Simulation summary

* m-hafnia, Ca dopant on a Hf site complexed with a vacancy on the O sublattice: hybrid DFT (HSE06) (remark: the host may rearrange around Ca_Hf–v_O(+2); a lower state of Ca_Hf–v_O(+2) may be missing; the host may rearrange around Ca_Hf(0)) binding energy E<sub>b</sub> (Fermi level at the host's own trapped hole's level, energy cost of separating the pair) 0.88 eV